Computed values

1. (111) surface of silicon with every outermost atom terminated by a single hydrogen atom, etch step (*Si)GeBr3 + H2O(g) → *SiH + GeBr3(OH)(g) (H2O breaking the last Ge-Si back bond), 1.15 nm² cell: r2SCAN+rVV10 length of the new Si-H bond in the product 1.50 Å